## half-Heusler TiCoSb(110), slab thickness = 12.5 Å
WC results
remark: doubtful: it includes the strain energy of another functional's geometry
surface energy: 2.0 J/m2

## PdSbTe (P213), Co substituting for Pd, 1 in 8
MACE-MPA-0 (machine-learned potential) results
substitutional energy: 0.6 eV

## Cu₂InGaSe₄ (I4̄2m, no. 121)
DFT (LDA) results
ΔE_mix vs. P4̄m2 CuInSe₂ and P4̄m2 CuGaSe₂: -1.439 meV per atom

## ordered Ta₀.₅Nb₀.₅Tc(110) (Fm3̄m, no. 225), slab thickness = 9.0 Å
DFT-PBEsol results
electronic density of states near the Fermi level (within about 0.2 eV): 0.809 states/eV per atom

## PtNiSe₂ (R3m, no. 160), isolated sheet, 4 layers thick
PBE+D3(BJ) results
electronic density of states near the Fermi level (within about 0.2 eV): 0.573 states/eV per atom

## BAs (P6̄m2, no. 187), isolated sheet, 3 layers thick
DFT-PBE results
theoretical lowest direct band-gap energy E_dir: 0.708 eV
measured: bulk BAs (F-43m): smallest direct gap 4.12 eV (298 K, ellipsometry)

## GaAlPSb (R3m), (11-20) surface, 8.2 Å film
DFT-PBE results
ionisation energy: 4.9 eV

## NaCl-type SnAs, Sb_As, 12.5% Sb doping
DFT-PBE results
remark: doubtful
electronic density of states near the Fermi level (within about 0.4 eV): 0.437 states/eV per atom

## Si4C3Ge (P-43m)
DFT-PBEsol results
remark: doubtful
electronic density of states near the Fermi level (within about 0.4 eV): 0.122 states/eV per atom

## SrNbRu₂Si₂ (P4mm, no. 99), Bi_Si (site 2 of 2), 25% Bi doping
DFT-PBEsol results
electronic density of states near the Fermi level (within about 0.4 eV): 0.602 states/eV per atom

## TaNiSi₂(100) (Pmn2₁, no. 31), slab thickness = 8.2 Å
DFT-PBEsol results
work function: 4.4 eV

## Mg₂PBr(112̄0) (R3m, no. 160), slab thickness = 4.2 Å
DFT-PBE results
surface energy: 0.3 J/m2